r2SCAN run on Sc2Pt2Sn intermetallic (C2/c) finished: volume-normalized absorption cross section of a small nanosphere in water (400–700 nm) = 16 μm²/μm³, volume-normalized absorption cross section of a small nanosphere in water (700–1350 nm) = 5.4 μm²/μm³
r2SCAN run on magnesium gallium aluminum germanide (MgGaAlGe) (Pm) finished: ε′(633 nm) = -8.8, optical dielectric constant (imaginary part, 633 nm) = 54
r2SCAN run on PrAsS (Pnma) finished: number of electrons in occupied 5d states per Pr atom = 1.9, number of electrons in occupied 4s states per As atom = 1.7, mean energy of the filled arsenic 4s states measured from the Fermi level = -10.61 eV, number of electrons in occupied 4p states per As atom = 3.4, mean energy of the filled arsenic 4p states measured from the Fermi level = -2.86 eV, number of electrons in occupied 3p states per S atom = 4.7
r2SCAN run on LiCsSi2O5 (P21) finished: magnitude of CQ(Li) = 0.239 MHz, highest-frequency Li NQR line = 0.124 MHz
r2SCAN+rVV10 run on potassium yttrium copper selenide (KYCuSe3) (P21/m) finished: average K Bader charge = 0.82 e, average Y Bader charge = 1.94 e, average Cu Bader charge = 0.43 e, average Se Bader charge = -1.06 e
r2SCAN with spin–orbit coupling run on AgSH (Aem2) finished: spin-splitting energy ΔE (VB) = 0.00 meV, conduction-band spin splitting = 1 meV, spin-splitting strength α in the conduction band = 0.12 eV Å
HSE06 run on double perovskite OsScCa2O6 finished: computed minimum vertical gap between the valence and conduction bands = 2.38 eV
r2SCAN run on calcium rhodium iridium silicide (Ca2RhIr3Si4) (P-4m2) finished: Fermi-level density of states g(EF) in the presence of SOC = 0.39 per eV per atom, cohesive energy with SOC = 5.69 eV per atom
r2SCAN run on Chevrel-phase Mo6YbS8 finished: mean energy of the filled sulfur 3p states measured from the Fermi level = -3.84 eV
r2SCAN+rVV10 run on ZnIn4P4S (R3m) finished: Pugh's ductility index (B/G) = 2.15, longitudinal sound velocity = 4.96 km s⁻¹, speed of sound (transverse waves) = 2.66 km s⁻¹, average sound velocity = 2.97 km s⁻¹, Debye temperature (ΘD) = 304 K, minimal lattice thermal conductivity (k_min) = 0.68 W m⁻¹ K⁻¹
r2SCAN+U run on BaDyFe2O5 (Pmma) finished: heat of formation = -2.62 eV per atom
r2SCAN+U run on lanthanum nickel scandium oxide (La2NiScO6) (P21/c) finished: mean atoms-in-molecules (AIM) basin volume for La = 17.7 Å³, mean atoms-in-molecules (AIM) basin volume for Ni = 7.5 Å³, mean atoms-in-molecules (AIM) basin volume for Sc = 7.9 Å³, mean atoms-in-molecules (AIM) basin volume for O = 12.2 Å³
r2SCAN run on Y3Pt8In (R3m) finished: Y 4d projected DOS at the Fermi level (states/eV per Y atom) = 0.69, Pt 5d projected DOS at the Fermi level (states/eV per Pt atom) = 0.42, In 5s projected DOS at the Fermi level (states/eV per In atom) = 0.059, In 5p projected DOS at the Fermi level (states/eV per In atom) = 0.84
r2SCAN run on Ti2CoIr intermetallic (P4/mmm) finished: heat of formation = -0.72 eV per atom
r2SCAN+rVV10 run on Mo2WSe2S4 (P3m1) finished: centre of gravity of the occupied S 3p states with respect to the top of the valence band = -4.06 eV
r2SCAN run on Na3Mg2NpSe6 (C2/m) finished: computed Eg = 0.75 eV
r2SCAN+rVV10 run on B3N3H3Br3 (Pnma) finished: mean atoms-in-molecules (AIM) basin volume for B = 2.7 Å³, mean atoms-in-molecules (AIM) basin volume for N = 17.9 Å³, mean atoms-in-molecules (AIM) basin volume for H = 3.6 Å³, mean atoms-in-molecules (AIM) basin volume for Br = 39.7 Å³
r2SCAN+U run on YbUB2O6 (R-3) finished: magnitude of CQ(O) = 3.42 MHz, highest-frequency O NQR line = 0.924 MHz
r2SCAN+rVV10 run on C2H12O4S (P21/c) finished: Pugh's ductility index (B/G) = 2.18, longitudinal sound velocity = 3.79 km s⁻¹, speed of sound (transverse waves) = 2.02 km s⁻¹, average sound velocity = 2.26 km s⁻¹, Debye temperature (ΘD) = 330 K, minimal lattice thermal conductivity (k_min) = 1.1 W m⁻¹ K⁻¹
r2SCAN+U run on Sr2La2MgMnO8 (C2/m) finished: bulk modulus B = 141 GPa
r2SCAN run on YbCuPb (P63/mmc) finished: ρλ along the worst axis = 19.8 ×10⁻¹⁶ Ω m²
r2SCAN+rVV10 run on LaSbOTe2 (P4/nmm) finished: volume-normalized absorption cross section of a small nanosphere in water (400–700 nm) = 25 μm²/μm³, volume-normalized absorption cross section of a small nanosphere in water (700–1350 nm) = 4.2 μm²/μm³
r2SCAN run on La2IrGe3 (P6/mmm) finished: Fermi-level density of states g(EF) in the presence of SOC = 0.44 per eV per atom
r2SCAN run on CoIrPd (Pmmn) finished: average interband dielectric loss factor ε″ over the 800–2500 nm band = 78